Computed values

r2SCAN+rVV10 predicts that BaHgGeSe4 (space group Ama2) has an electron DOS effective mass of 0.47 m0, a N$_C$ (300 K) of 8e+18 per cm³, an energy separation to the next conduction band of 0.79 eV, an effective mass (holes) of 0.80 m0, a m$_h$* (DOS) of 1.0 m0 and a N$_V$ (300 K) of 2.6e+19 per cm³.

r2SCAN+rVV10 predicts that C$_2$H$_7$O$_8$P$_2$Yb (space group P-1) has a ΔH$_f$ of -1.54 eV per atom.